DFT results

Calculations on cubic lutetium dihydride with PET-OMat-S (machine-learned potential) yield a frequency of the lowest Γ-point optical mode (negative values denote imaginary frequencies) of 978.3 cm^-1. Calculations on LiAg4Sb2 [R-3m, #166] with PET-MAD-S 1.6 (machine-learned potential) yield a frequency of the lowest Γ-point optical mode (negative values denote imaginary frequencies) of 28.11 cm^-1. With MACE-MPA-0+D3(BJ) (machine-learned potential), we obtain for Pb3Sn2TiO9 [Pm, #6] a frequency of the lowest Γ-point optical mode (negative values denote imaginary frequencies) of -58.10 cm^-1. Calculations on a sheet of BiSbTe3 (-1.5% biaxial strain in its plane) with PET-OMAD-S+D3(BJ) (machine-learned potential) yield a frequency of the lowest Γ-point optical mode (negative values denote imaginary frequencies) of 42.19 cm^-1. With GFN1-xTB (tight binding), we obtain for InGa2As3 [I-4m2, #119] a frequency of the lowest Γ-point optical mode (negative values denote imaginary frequencies) of 34.94 cm^-1. Calculations on a two-dimensional (2D) nanosheet of germanium selenide (strained +2% along both in-plane axes) with DFT (LDA) yield a frequency of the lowest Γ-point optical mode (negative values denote imaginary frequencies) of 76.25 cm^-1. Calculations on RuAl2 [I4/mmm, #139] (pressurized to 12 GPa) with DFT (r2SCAN) yield a frequency of the lowest Γ-point optical mode (negative values denote imaginary frequencies) of 290.4 cm^-1. With SevenNet-l3i5+D3(BJ) (machine-learned potential), we obtain for Ti2Si3C5 [R3m] a frequency of the lowest Γ-point optical mode (negative values denote imaginary frequencies) of 54.43 cm^-1.